First-principles data

optB86b-vdW on r2SCAN geometries gives the point defect Ga(C) in TaC (Fm-3m) (rich limits set by the pure elements or spontaneous vacancies, ignoring other compounds) (remark: not checked against measurements) a dissolution energy of Ga from bulk Ga (Ta-rich) of 3.84 eV and a dissolution energy of Ga from bulk Ga (C-rich) of 4.43 eV.

r2SCAN predicts that a Si vacancy with added 3 H near the interface of pseudomorphic Si0.75Ge0.25 on Si(001) (3.4 Å into the Si0.75Ge0.25 from interface 1) (remark: one site in one model; the same calculation in HSE06 missed its lab check) has a thermodynamic charge transition level ε(0/-1) referenced to the Si0.75Ge0.25 valence band maximum of 0.47 eV.

PBEsol ΔSCF on HSE06 geometries predicts that a Si atom (bonded to 2 Si at 2.35 Å and 1 Ge at 2.55 Å; 2.0 Å from the defect's centre; 7.9 Å into the Si0.75Ge0.25 from the interface) at a Si vacancy (charge 0; 8.9 Å into the Si0.75Ge0.25 from the interface) in a stack of SiO2/Si0.75Ge0.25(001) system with the in-plane lattice parameter fixed to that of Si (remark: atoms' shifts narrowly missed their lab check; one small model of the interface; the alloy is an ordered stand-in; the frozen core made Si's shifts 12% too large in test molecules; not converged with the cell's size) has a XPS binding-energy shift of Si 2p from the same atom's defect-free value of -0.11 eV and an initial-state component of the Si 2p CLS vs. the same atom in the defect-free cell of 0.34 eV.

r2SCAN+rVV10 + harmonic transition-state theory predicts that a regular aluminum–oxygen bond near the interface of amorphous Al2O3 on SnO(001) (0.4 Å into the amorphous Al2O3 from interface 1, total charge 0, reaction: Al-O + HF → Al-F + H-O) (remark: one path at one site in one model; the bonds that change differ from those named; an end point may not be fully relaxed; may include a change elsewhere in the stack; more than one step, with one saddle converged; HSE06 and r2SCAN have different tops; only H's modes are counted; no tunnelling; not checked against measurements) has a deuterium kinetic isotope effect (kH/kD) for the backward reaction at 125 °C of 4.1 and a deuterium kinetic isotope effect (kH/kD) for the backward reaction at 400 °C of 2.5.

r2SCAN+rVV10 on rev-vdW-DF2 geometries predicts that an ordered monolayer of the sulfonic acid C18H38O3S (R-SO3H → RSO3* + H*, R = octadecyl, H* on a surface anion) on pristine (10-10) face of AlN (remark: not checked against measurements; a small difference, which magnifies errors) has a grafting energy per additional molecule between grafting densities of 2.59 and 3.24 nm⁻² (negative = favourable) of -6.8 eV and a grafting energy per additional molecule between grafting densities of 3.24 and 4.32 nm⁻² (negative = favourable) of -4.5 eV.

r2SCAN-D4/SMD//B3LYP-D4 predicts that the aqueous cleavage of the Y-O bond of YF2(H2O)-OY(OH)2(H2O) (a cluster model of Y2O3) by H3PO4 (3 further explicit waters, etchant at 1 mol/L, a path on which the metal first binds the new group) (remark: this method missed its lab check; rough, as its top isn't a saddle; the metal has fewer neighbors than in many solids, so may react far more easily than its film; the metal may hold too few waters; ωB97M-V's barriers on metals are below measured ones; forms with a further bridge, which can be much lower, were left out) has a Gibbs free energy of activation ΔG‡ at 25 °C for the greatest climb from the reactants or any previously reached minimum of 34.0 kJ mol⁻¹ and a log10 of the reaction rate per bond in 1/s from the Eyring equation at 25 °C with 1 M etchant of 6.8.

HSE06-D3//r2SCAN+rVV10 gives CO2 on GaN(0001) with the top Ga atoms 75% NH2- and 25% NH3-covered (coverage 0.95 per nm², reacted: CH2NO2 (with NH2 from the surface, on Ga)) (remark: not checked against measurements; the slab has an unscreened polarization field; other products may be lower) an energy of reactive adsorption from the gas phase, negative for exothermic adsorption of -0.79 eV.

r2SCAN gives an O atom (bonded to 1 In and 2 Ga; to 2 In and 1 Ga without the defect; 3.29 Å from the defect) at an O vacancy holding two H (charge +2; as one H on metal and a hydroxyl; the missing O was bonded to 2 In and 2 Ga; nearest metals Ga at 1.9 Å, Ga at 2.4 Å, In at 2.5 Å, In at 3.0 Å and In at 3.4 Å) in amorphous In-Ga-Zn oxide (In:Ga:Zn = 2:3:1) (remark: such values missed their lab check; a learned potential made the glass) a ¹⁷O quadrupole coupling constant (C_Q) of 4.67 MHz and an EFG tensor asymmetry of 0.82.

rev-vdW-DF2 on r2SCAN+rVV10 geometries gives the reaction Si-O + NH3 → Si-NH2 + H-O of one molecule with one Si-O bond in Zn2SiO4 (amorphous) (at one 1.6 Å bond picked for a low transition state, with the attacked Si bonded to 4 O, and the leaving O to 1 Si and 1 Zn at an angle of 109° to the bond) (remark: the same calculation in r2SCAN+rVV10 missed its lab check on reaction energies; a learned potential made the glass; other bonds change too; the search is unsure in glasses with a metal; includes a lasting rearrangement of the glass) a ΔEr with respect to the isolated gas molecule and the empty glass host (exothermic if < 0) of 0.02 eV.

PBEsol ΔSCF on r2SCAN geometries gives a Hf atom (bonded to 1 H at 1.99 Å and 6 O at 2.04 to 2.39 Å; bonded to the added H; 2.7 Å into the orthorhombic Hf0.5Zr0.5O2 from the electrode's outer plane that the polarization points towards) at H on O's site (1.9 Å into the orthorhombic Hf0.5Zr0.5O2 from the electrode's outer plane that the polarization points towards) in a stack of orthorhombic Hf0.5Zr0.5O2 capacitor with TiN(111) electrodes and an excess of 5.6 oxygen atoms per nm² (remark: atoms' shifts narrowly missed their lab check; one small model of the interface; the oxide has a head-to-head domain wall; without the defect, a final state screened by an electron from the metal, up to 1 eV under the poorly screened one; a final state screened by an electron from the metal, up to 1 eV under the poorly screened one; the frozen core made Hf's shifts 21% too large in test molecules) a XPS binding-energy shift of Hf 4f from the same atom's defect-free value of -0.93 eV, an initial-state component of the Hf 4f CLS vs. the same atom in the defect-free cell of -0.54 eV and a final-state component of the Hf 4f CLS vs. the same atom in the defect-free cell of -0.39 eV.

ωB97M-V/SMD//B3LYP-D4 with no outer waters gives aqueous [Cu(H2P2O7)(H2O)2]⁻ (distorted T-shaped, singlet, ligand bound by 1 phosphoryl O, protonated at phosphoryl O ×2; ligand, in any protonation state: pyrophosphate) a Wiberg bond index between Cu and the ligand's phosphoryl O of 0.22, a min. Cu–O(aqua) Wiberg bond order (WBO) of 0.07 and a maximum Cu–OH₂ Wiberg bond index of 0.17.

RPBE on r2SCAN geometries predicts that Ni-site Ga in amorphous Ni50Zr50 (mean over sites) (remark: not checked against measurements; a learned potential made the glass; only 2 sites gave a value; sites were chosen for an easy hop of the host's atom) has an Eb(solute–V_Ni), neighbouring pair, positive for attraction of 0.07 eV and a migration barrier into a neighboring Ni vacancy of 0.40 eV.